Simulation summary

| Formula | System | Functional | HSE06 hybrid-functional diffusion barrier of barium vacancies along the easiest route [eV] |
|---|---|---|---|
| orthorhombic barium disilicide | ion: Ba, by: vacancy, directions: 1 | a search for hops corrected in HSE06 (with a learned potential, which alone relaxed some or all structures) | 1.10 |